Simulation summary

SevenNet-0 (machine-learned potential) run on Bi3AlIn2 (space group P3m1) finished: V/N = 38.1 Å³/atom
GGA-PBEsol run on Bi2K (space group Fd-3m) finished: V/N = 35.2 Å³/atom
SevenNet-0+D3(BJ) (machine-learned potential) run on Bi3SbTe6 (space group R3m) finished: V/N = 33.0 Å³/atom
GGA-PBE run on ordered In0.5Al0.5Sb (space group R3m), -3% uniaxial strain along [0001], other dimensions held (remark: without LO-TO splitting) finished: top zone-centre optical mode = 312 cm-1